Compound; Symmetry; Case; Theory; Remark; Result
Ru2 Ta1 Ti1; P4/mmm, tetragonal; -; GGA-PBEsol; -; "length of lattice vector a 3.073 angstrom; length of lattice vector c 6.255 angstrom; crystal density 12.12 g/cc; average nearest-neighbor distance 2.660 angstrom; shortest nearest-neighbor distance 2.643 angstrom"
hafnium oxide; P4₂/nmc, tetragonal; neutral hafnium interstitial (Hfᵢ), 24-atom cell, Hf-rich; GGA-PBEsol; doubtful: it includes the strain energy of another functional's geometry; E_form 4.12 eV